Computed values

Y₂MgZn₃ (#164)
functional: r²SCAN
interband ε2 (0.5 eV): 93
interband ε2 (0.75 eV): 44
interband ε2 (1 eV): 33
interband ε2 (1.25 eV): 22
interband ε2 (1.5 eV): 18
interband ε2 (2 eV): 20

MgRhIrGe (F-43m)
functional: r²SCAN
interband ε2 (3 eV): 13
interband ε2 (5 eV): 7.1

Mg₂Pd₃Zn₂ (#65)
functional: r²SCAN
interband ε2 (3 eV): 7.9
interband ε2 (5 eV): 5.0

Ag₂Au₂Zn₃ (#12)
functional: r²SCAN
interband ε2 (0.5 eV): 123
interband ε2 (0.75 eV): 50
interband ε2 (1 eV): 29
interband ε2 (1.25 eV): 17
interband ε2 (1.5 eV): 11
interband ε2 (2 eV): 12

Mn4InGaC2 (P-6m2)
functional: r²SCAN
interband ε2 (0.5 eV): 45
interband ε2 (0.75 eV): 29
interband ε2 (1 eV): 27
interband ε2 (1.25 eV): 30
interband ε2 (1.5 eV): 31
interband ε2 (2 eV): 24

CrFeB (#46)
functional: r²SCAN
interband ε2 (3 eV): 18
interband ε2 (5 eV): 13

Ba₂AgAuSb₂ (#187)
functional: r²SCAN+rVV10
interband ε2 (3 eV): 8.1
interband ε2 (5 eV): 6.3

half-Heusler MnPdSb
functional: r²SCAN
interband ε2 (3 eV): 13
interband ε2 (5 eV): 9.4

BaMg₅ (#191)
functional: r²SCAN
interband ε2 (3 eV): 6.0
interband ε2 (5 eV): 1.3

PdAg₆Au₅ (#12)
functional: r²SCAN
interband ε2 (0.5 eV): 56
interband ε2 (0.75 eV): 14
interband ε2 (1 eV): 5.2
interband ε2 (1.25 eV): 3.4
interband ε2 (1.5 eV): 3.4
interband ε2 (2 eV): 5.9

Hf₃GaCN (#164)
functional: r²SCAN
interband ε2 (3 eV): 11
interband ε2 (5 eV): 7.4

Y₄TiRh₅ (#123)
functional: r²SCAN
interband ε2 (0.5 eV): 106
interband ε2 (0.75 eV): 61
interband ε2 (1 eV): 33
interband ε2 (1.25 eV): 21
interband ε2 (1.5 eV): 16
interband ε2 (2 eV): 10

Sc₃CuGa₂ (#123)
functional: r²SCAN
interband ε2 (3 eV): 14
interband ε2 (5 eV): 10

Hf₂IrGe₂ (#12)
functional: r²SCAN
interband ε2 (0.5 eV): 40
interband ε2 (0.75 eV): 28
interband ε2 (1 eV): 26
interband ε2 (1.25 eV): 23
interband ε2 (1.5 eV): 22
interband ε2 (2 eV): 20

BaPdCuP₂ (#119)
functional: r²SCAN
interband ε2 (3 eV): 8.5
interband ε2 (5 eV): 8.2

TaVW₆ (#123)
functional: r²SCAN
interband ε2 (0.5 eV): 32
interband ε2 (0.75 eV): 31
interband ε2 (1 eV): 31
interband ε2 (1.25 eV): 32
interband ε2 (1.5 eV): 30
interband ε2 (2 eV): 23